Computed values

F⁻-induced Si–N bond scission in SiF3-NH2 (a cluster representing silicon nitride) in water, 3 additional explicit water molecules, 1 M etchant, associative mechanism by ωB97M-V/SMD//B3LYP-D4 (remark: this method missed its lab check; ωB97M-V's Si-N barriers are far below those from measured etch rates) => gas-phase electronic term ΔE‡_gas of the Gibbs energy of activation at 25 °C 34.1 kJ/mol, solvation contribution to the Gibbs free energy of activation (implicit solvent, 25 °C) -2.4 kJ/mol, zero-point component ΔE_ZPE of the Gibbs activation energy at 25 °C 0.4 kJ/mol, thermal correction to ΔH‡ at 25 °C (ZPE not included) -3.0 kJ/mol, entropic component of the activation free energy (−TΔS, 25 °C) 9.0 kJ/mol
transfer of one hydrogen atom from SiH3Cl* to the surface, leaving SiH2Cl*, on CoSi(100) (Co/Si-terminated, 3.4 preadsorbed CH2CHCH2/nm²), slab cell with a surface area of 1.17 nm² by r2SCAN+rVV10//rev-vdW-DF2 (remark: the same calculation in rev-vdW-DF2 missed its lab check on clean surfaces' barriers; the layer rearranges into a higher form than its reference, and a lower one may exist; the slab's lower magnetic state isn't used) => reverse activation barrier from the separately adsorbed products 0.88 eV, apparent activation energy relative to the gas-phase reactant -1.00 eV, difference in gas-referenced transition-state energy between the covered and clean surfaces (covered − clean) 0.40 eV
single layer of MoS2 in which 1.4 S per nm² have been exchanged for F, 1.40 nm² slab cell by rev-vdW-DF2//r2SCAN+rVV10 => modification-induced vacuum level shift, measured against the potential deep inside the slab 0.04 eV
clean Si(111)-2×2 with adatoms, gain peak (mostly the Si-H stretch of SiH bonded to two Cl and Si) in the infrared difference spectrum (after less before, reacting groups only, field normal to the surface, 20 cm-1 line width) of the step SiH2Cl2(g) → SiHCl2* + H* (at an adatom and the nearest rest atom (bare Si and bare Si)), 1.5 nm² cell by r2SCAN+rVV10 (remark: the product may have lower forms) => harmonic wavenumber 2225 1/cm